First-principles data

[DFT-PBEsol] tetragonal ordered Zr₀.₇₅Ti₀.₂₅CoNiZn in I-42m (remark: doubtful: the cell and its end members may not have kept one structure): mixing enthalpy with respect to I-4m2 TiCoNiZn and I-4m2 ZrCoNiZn = 0.517 meV atom⁻¹